Calculated properties

According to PBEsol on HSE06 geometries, a Ni_Zr center in monoclinic zirconium dioxide (P21/c, monoclinic) (charge +1, spin 1/2, about C1 symmetry, nucleus: O with 1 Ni at 1.85 Å and 2 Zr at 2.10 to 2.17 Å, 2.56 Å from the atom with the most spin) (remark: a lower, rearranged state exists) has a Fermi contact hyperfine coupling a_iso of ¹⁷O of -7.12 MHz, an anisotropic part b of the ¹⁷O hyperfine interaction (A∥ = a_iso + 2b) of -10.6 MHz, an oxygen-17 quadrupole coupling constant (QCC) of -6.93 MHz and a N↑ − N↓ in the atom's Voronoi cell of 0.062 electrons.